First-principles data

crystal; space group; case; theory; remark; result; observed
Ni2Fe2Co2Pd; Cm; ordering with R3m symmetry, 0% of pairs unlike; HSEsol; doubtful: the cells may be in different spin or electronic states, so their differences needn't come from the stated change; "density of states within about 0.4 eV of the Fermi level 0.492 states/eV per atom; spin polarisation near the Fermi level -55.91 %; largest spin moment on one atom 3.219 μB"; -
AlN; -; [11-20], [1-100] shear strain component = +2.25%; HLE17; -; theoretical band gap 4.9 eV; unstrained AlN (P63mc): band gap = 6.02 eV (298 K, direct)
Hf5Ga2B3; R-3m; -; PBEsol; -; density of states within about 0.2 eV of the Fermi level 0.573 states/eV per atom; -
ordered ZrIrSi0.75Ge0.25; Pm; -; r2SCAN+SOC; -; density of states within about 0.4 eV of the Fermi level 0.506 states/eV per atom; -